Task: estimate the PET-MAD, anharmonic (SCPH), on a structure that the potential relaxed and DFT didn't result for α-Hg₃S₂Cl₂ (temperature: 300).
Answer: lowest static frequency in the superlattice at 300 K by SCPH in a learned potential 14 cm⁻¹, static frequency of the softest mode that doubles the cell at 300 K by SCPH in a learned potential 14 cm⁻¹, static frequency of the lowest optical mode at Γ, if it's polar, at 300 K by SCPH in a learned potential 26 cm⁻¹, anharmonicity σ at 300 K by SCPH in a learned potential 0.29, vibrational free energy at 300 K by SCPH in a learned potential -54.0 meV per atom and temperature from which it is stable by SCPH in a learned potential 0.0 K